Calculated properties

trigonal Ge3Ga3Sb3SeS2 (P31m), +2% [11-20] uniaxial strain, lateral dimensions fixed by rVV10 → lowest optical phonon at the zone centre (negative if imaginary) 50.24 cm⁻¹